Computed values

r²SCAN+rVV10 run on Th2Sn5N2 [I4/mmm], (001) surface plane finished: E_vac − EF = 4.36 eV
r²SCAN run on Os2TiAl [P4/mmm], (212) surface plane finished: E_vac − EF = 4.49 eV
r²SCAN+rVV10 run on EuBe8As2P4 [Immm], (001) surface plane finished: E_vac − EF = 2.09 eV
r²SCAN+rVV10 run on Pb3Bi3InTe8 [R-3m], (11-20) surface finished: E_vac − EF = 3.95 eV
PBEsol run on Zr3RuC [P4/mmm], (110) surface finished: E_vac − EF = 3.97 eV
r²SCAN run on dicobalt boride [I4/mcm], (312) surface plane finished: E_vac − EF = 4.76 eV
r²SCAN run on Mn3Ni2Zn [P4/mmm], (110) surface plane finished: E_vac − EF = 4.52 eV
r²SCAN+rVV10 run on AuSn2 [P-3m1], (02-21) surface finished: E_vac − EF = 4.26 eV
r²SCAN run on CaPb5 [P-3m1], (10-11) surface plane finished: E_vac − EF = 3.74 eV
r²SCAN+rVV10 run on In2Sn [P-3m1], (10-11) surface plane finished: E_vac − EF = 4.14 eV
r²SCAN+rVV10 run on Cu4Se3S [P6_3/mmc], (10-11) surface plane finished: E_vac − EF = 5.67 eV
r²SCAN run on Zr6N7 [R-3], (02-21) surface plane finished: E_vac − EF = 2.53 eV